[PBEsol] α-cristobalite SiO2(101) with 4.9 single silanols per nm², band of the Si-O stretch of OH bonded to Si (mixed with the motion of the slab's own bonds; 2 modes per cell) at the reacting site after the step O-H* + BCl3 → O-BCl2* + HCl, 1.6 nm² cell (remark: not checked against measurements; the product may have lower forms): infrared intensity (per cell, field normal to the surface) = 25 km/mol
[rev-vdW-DF2] Ir(CH2CHCHCH2)Cp adsorbed on Ir(111) precovered with 7.4 O per nm², 1.61 nm² cell (remark: this method missed its lab check on clean surfaces): formation energy (against Ir(CH2CHCHCH2)Cp(g)) = -1.13 eV, change in adsorption energy from the clean surface (positive if weaker) = -0.12 eV
[r²SCAN+rVV10//rev-vdW-DF2] the reaction Al(CH3)2Cl* → Al(CH3)Cl* + CH3* on Al/Sc-terminated Al3Sc(111) precovered with 10.3 Sc per nm², 1.16 nm² cell (remark: the same calculation in rev-vdW-DF2 missed its lab check on clean surfaces' barriers; the barrier may be too high, as the path starts above the reactants' lowest state; may include the slab's own magnetism): energy of the transition state relative to the gas-phase reactant = -2.49 eV
[HSE06 on r²SCAN geometries] amorphous indium zinc oxide with an atomic In:Zn ratio of 5:1, H atom (neighbours In at 1.83 Å (which has 4 O), In at 2.20 Å (5 O); nearest O at 2.75 and 2.78 Å) at an O vacancy holding one H (charge +1; as H on metal; the missing O was bonded to 3 In; nearest metals In at 2.0 Å, In at 2.3 Å, In at 2.3 Å, Zn at 3.0 Å and In at 3.4 Å) (remark: such values missed their lab check, which had only other elements; a learned potential made the glass): quadrupole coupling C_Q of ²H = 0.047 MHz, field-gradient asymmetry η = 0.46
[r²SCAN] amorphous mixed oxide of indium, gallium and zinc in the atomic proportions 1:4:1, O atom (bonded to 3 Ga; 3.74 Å from the defect) at an O vacancy holding two H (charge +2; as one H on metal and a hydroxyl; the missing O was bonded to 2 Ga and 1 Zn; nearest metals Ga at 1.9 Å, Ga at 2.2 Å, Zn at 2.6 Å, Ga at 3.0 Å and Ga at 3.6 Å) (remark: not checked against measurements; a learned potential made the glass; without the cell's charged background, about 0.2 eV higher per unit of positive charge; with the core hole its sign may differ): initial-state O 1s binding-energy shift (relative to its element's mean in the defect-free film) = 0.59 eV, initial-state O 1s binding-energy shift (relative to the same atom without the defect) = 0.02 eV
[rev-vdW-DF2] vdW heterobilayer (top layer MgCl2, bottom layer PtS2, 0° twist, AbC BcA stacking), stacking listed bottom to top, anions in uppercase, layers strained to a common in-plane lattice constant (remark: not checked against measurements): energy relative to AbC AbC stacking = 2.28 meV per unit cell, interlayer spacing between the facing atomic planes = 3.095 Å, electrostatic potential step (vacuum above minus below) = 149.9 mV, interlayer shear mode of rigid layers = 17.9 cm-1, interlayer breathing mode of rigid layers = 37.0 cm-1
[r²SCAN+rVV10] clean ZrN(100) surface after uptake of 9.5 Cl atoms/nm², cell area 0.84 nm²: mean Bader charge (added Cl bonded to 1 Zr) = -0.58 e, mean Cl-Zr bond length (added Cl bonded to 1 Zr) = 2.342 Å
[HSE06 on r²SCAN geometries] amorphous indium gallium oxide with an atomic In:Ga ratio of 1:5, Ga atom (bonded to 4 O; 3.27 Å from the defect) at interstitial H (charge -1; as H on metal; nearest metals Ga at 1.6 Å, In at 2.3 Å, Ga at 3.0 Å, In at 3.1 Å and Ga at 3.2 Å) (remark: such values missed their lab check; a learned potential made the glass; usually not the lowest form at this charge; the sign means little, as η is near 1): quadrupole coupling C_Q of ⁷¹Ga = 13.9 MHz
[r²SCAN+rVV10] bare InP (110) surface, reaction PH2C(CH3)3(g) → PHC(CH3)3* + H* (dissociative adsorption; PHC(CH3)3 goes to the In atom and H to the P atom) at two top atoms that face each other across a trough (bare In and bare P), simulation cell of area 1.47 nm²: length of the new P-In bond in the product = 2.55 Å, length of the new H-P bond in the product = 1.42 Å
[r²SCAN] Ni2Al3 (space group P-3m1), vacancy-assisted manganese migration, on the Al sublattice, in a pair with one Al vacancy (remark: not checked against measurements; an upper bound; activation energies built on it missed their lab check): migration barrier (within the (001) plane) = 0.72 eV, upper bound on the migration barrier (in all three dimensions) = 1.14 eV, top of the highest hop in which the guest moves (above the lowest guest-vacancy pair) = 0.57 eV
[HSE06 + one-dimensional multiphonon theory] cubic yttrium(III) oxide, substitutional Mn impurity at the Y site, 6-fold O-coordinated Y site, mean distance 2.28 Å, total magnetic moment 3 μB for q = +1 and 4 μB for q = 0 (remark: from an extrapolated curve; other routes probably dominate; depends on where the coupling is taken; such values missed their lab check badly, and real capture can be far faster): direct multiphonon capture cross-section at 300 K (electron capture at charge +1) = 2.5e-21 cm², direct multiphonon capture cross-section at 150 K (electron capture at charge +1) = 3.4e-22 cm², direct multiphonon capture cross-section at 450 K (electron capture at charge +1) = 3e-20 cm², direct multiphonon capture coefficient at 300 K (electron capture at charge +1) = 4.1e-14 cm³/s, activation energy of the capture cross-section near 300 K (electron capture at charge +1) = 0.13 eV
[PBEsol on rescaled r²SCAN geometries] CoSi (space group P213), free-standing 3.07 nm thick (100) film, 56 atomic layers, both faces Co/Si-terminated and cut 1.32 Å above the next Co/Si layer, 300 K, current along the more conductive in-plane <100> axis (remark: not checked against measurements; functionals differ widely on its moments): ballistic conductance per width = 5.62 G₀/nm, ballistic conductance per cross-sectional area = 0.142 ×10¹⁵ S/m², ratio to the bulk's ballistic conductance per area = 1.87, ratio to the bulk's conductivity (at the same constant relaxation time) = 1.63, share of the ballistic conductance in the majority spin channel = 49 %
[HSE06] 2H-AlN, Re_Al center, μ_tot(q = +3) = 1 μB, μ_tot(q = +2) = 2 μB (remark: such barriers missed their lab check, and real ones can be far lower): classical capture barrier from the configuration-coordinate curves (hole capture at charge +2) = 0.01 eV, Marcus capture barrier (hole capture at charge +2) = 0.01 eV
[r²SCAN+rVV10] Si0.5Ge0.5(100) with every Si–Ge dimer saturated by OH (on Si) and H (on Ge), adjacent dimers in a row oppositely oriented, N atom (bonded to 2 C and Hf; one of 3 alike) of intact adsorbed Hf(NMe2)4, coverage = 0.82/nm2 (remark: one random arrangement of the alloy; at best metastable, as a reacted form is lower): shortest bond length N-C = 1.44 Å, longest bond length N-C = 1.45 Å, bond length N-Hf = 2.03 Å, height above the adsorbate-free surface's top heavy atom = 3.0 Å
[LDA on r²SCAN+rVV10 geometries] vacant O site at the 180° domain wall lying in the (010) plane of the polar o-phase (Pca2₁) of Hf0.5Zr0.5O2, with the tetragonal pattern kept and the polar layers in register, cations ordered in planes that alternate along c, at -2% biaxial strain across the polar axis, charge 0, defect at (0.25, 0.75, 0.25) of the non-polar parent's cell, 3-fold O site, one defect per 53 Å² of wall (remark: not checked against measurements): binding energy to the wall (positive if they attract) = 0.063 eV, size of its energy difference between the two domains = 0.001 eV
[r²SCAN] Ru (space group P63/mmc), cleavage on the (11-22) plane, cut between atomic planes 1.14 Å apart (remark: not checked against measurements): relaxed work of separation (both faces together, in the 1×1 cell) = 6.83 J/m², rigid work of separation (both faces together, unrelaxed) = 7.15 J/m², peak traction (in rigid separation) = 44.1 GPa, opening at the peak traction = 0.54 Å, rigid work of separation per broken bond = 0.75 eV
[DD-RSH-CAM] Al7BN8 (space group Cm), Pt on Al's site, an ordered alloy, on the 4b site with 4 N neighbours at a mean 1.90 Å (remark: spin-orbit coupling matters here, and is left out; less sure for a partly filled d or f shell; a charge may not be stable): transition level above valence band (+3/+2) = 1.30 eV, transition level below conduction band (+3/+2) = 4.59 eV, transition level above valence band (+2/+1) = 1.34 eV, transition level below conduction band (+2/+1) = 4.56 eV
[PBEsol on rescaled RPBE geometries] Co (space group Fm-3m), Ar trapped at a vacancy, ferromagnetic, Ar next to 12 Co, including the vacancy's formation, Ar taken from Ar gas (remark: not checked against measurements): solution energy (without zero-point energy) = 7.47 eV, solution energy (with zero-point energy from RPBE) = 7.49 eV
[r²SCAN+rVV10] pseudomorphic copper on the bare (100) face of cubic-phase TaN, 2 atomic layers (remark: includes a change of the substrate itself; a soft, vacancy-free slab, unlike the real crystal): Bader charge per atom of the first layer = -0.12 e
[r²SCAN+rVV10] amorphous MgSiO3, reaction Mg-O + H2 → Mg-H + H-O of one molecule with one Mg-O bond, at one 1.99 Å bond picked as typical, with the attacked Mg bonded to 5 O, and the leaving O to 1 Si and 2 Mg at angles of 121° and 145° to the bond, before the molecule comes (remark: a learned potential made the glass): Bader charge of the attacked Mg = 1.71 e, Bader charge of the leaving O = -1.63 e
[ωB97M-V//ωB97X-D3(BJ)] ligand redistribution SiHCl(CH3)2(g) + AlH3(g) → SiH2ClCH3(g) + AlH2(CH3)(g): Eckart tunneling factor at the highest transition state (100 °C) = 1, Eckart tunneling factor at the highest transition state (200 °C) = 1, Eckart tunneling factor at the highest transition state (300 °C) = 1, Eckart tunneling factor at the highest transition state (400 °C) = 1
[r²SCAN] TaSi2 (space group P6222), Bi migration by the vacancy mechanism, on Si's site, paired with a vacancy of Si: Bader charge of Bi (at the transition state) = -0.31 e, magnetic moment of Bi (at the transition state) = 0 μB, relaxation volume (at the transition state) = 13.3 Å³, shortest Bi-Si distance (at the transition state) = 2.68 Å, shortest Bi-Ta distance (at the transition state) = 2.74 Å
[LAK on r²SCAN geometries] amorphous gallium zinc oxide with an atomic Ga:Zn ratio of 2:1, O atom (bonded to 2 Ga and 1 Zn; 2.82 Å from the defect) at an O vacancy holding one H (charge +1; as H on metal; the missing O was bonded to 3 Ga; nearest metals Ga at 1.8 Å, Ga at 1.9 Å, Ga at 2.9 Å, Ga at 3.5 Å and Zn at 3.5 Å) (remark: such values missed their lab check; a learned potential made the glass): quadrupole coupling C_Q of ¹⁷O = 5.37 MHz
[r²SCAN with semicore states] amorphous indium gallium oxide with an atomic In:Ga ratio of 2:1, O atom (bonded to 2 In and 1 Ga at 1.86 to 2.23 Å), quenched sample no. 6, free of defects (remark: such values missed their lab check; a learned potential made the glass): quadrupole coupling C_Q of ¹⁷O = 5.54 MHz